Computed values

We ran AM05 on Ge3Si7 (space group R3m) (+1.5% biaxial strain in the (0001) plane) and found that its strain-induced change in total energy is 5.764 meV atom⁻¹ and its average in-plane normal stress (+ tensile, − compressive) is 2.889 GPa.

When SrSnF6 (space group P312) (+5.4% shear strain between [11-20] and [1-100]) is calculated with SevenNet-l3i5 (machine-learned potential), the strain-induced change in total energy is 1.210 meV atom⁻¹ and the shear stress is 0.401 GPa.

We ran PET-OMat-S (machine-learned potential) on Ge5Si3 (space group #8) (biaxially strained by +2% in the (010) plane) and found that its strain-induced change in total energy is 8.695 meV atom⁻¹ and its average in-plane normal stress (+ tensile, − compressive) is 3.019 GPa.

When SnZn2GeN4 (space group #82) (uniaxial strain ∥ [001]: +0.5%) is calculated with PBEsol, the strain-induced change in total energy is 0.124 meV atom⁻¹ and the tension-positive uniaxial stress is 0.650 GPa.

We ran rVV10 on SiTe (space group #36) (biaxially strained by -2% in the (010) plane) and found that its strain-induced change in total energy is 6.514 meV atom⁻¹ and its average in-plane normal stress (+ tensile, − compressive) is -1.794 GPa.

We ran r2SCAN on CaMg2Sb2 (space group P-3m1) (+1.5% uniaxial strain along [11-20]) and found that its strain-induced change in total energy is 1.430 meV atom⁻¹ and its tension-positive uniaxial stress is 1.083 GPa.

We ran GFN1-xTB (tight binding) on SnSi2 (space group #119) (biaxially strained by -1% in the (001) plane) and found that its strain-induced change in total energy is 1.470 meV atom⁻¹ and its average in-plane normal stress (+ tensile, − compressive) is -0.950 GPa.

We ran SevenNet-l3i5 (machine-learned potential) on Sc2Sr3O6 (space group #139) (+2.4% equibiaxial strain in (001), other strain components zero) and found that its strain-induced change in total energy is 12.75 meV atom⁻¹ and its average in-plane normal stress (+ tensile, − compressive) is 5.226 GPa.

We ran LDA on AgAcOSe (space group #129) (biaxially strained by +1% in the (110) plane) and found that its strain-induced change in total energy is 1.471 meV atom⁻¹ and its average in-plane normal stress (+ tensile, − compressive) is 1.269 GPa.

When Al4GaPSb4 (space group #160) (biaxially strained by +2% in the (0001) plane) is calculated with r2SCAN+SOC, the strain-induced change in total energy is 8.639 meV atom⁻¹ and the average in-plane normal stress (+ tensile, − compressive) is 2.445 GPa.

We ran r2SCAN on Sn2AsS (space group #166) (uniaxial strain ∥ [11-20]: -2.4%) (remark: doubtful) and found that its strain-induced change in total energy is 2.009 meV atom⁻¹.

We ran r2SCAN on Cs2P2SO5 (space group Imm2) (+2% biaxial strain in the (001) plane, other dimensions held) and found that its strain-induced change in total energy is 2.015 meV atom⁻¹ and its average in-plane normal stress (+ tensile, − compressive) is 0.648 GPa.